Simulation summary

half-Heusler MnIrSb [F-43m] / DFT-r2SCAN (remark: the magnetic order is undecided) / magnetic moment per atom 1.15 μB/atom [experiment: saturation moment per atom = 1.27 μB (C1_b half-Heusler)]
Cs3CuMoSeS4 [#11] / r2SCAN+rVV10 / magnetic moment per atom 0.00 μB/atom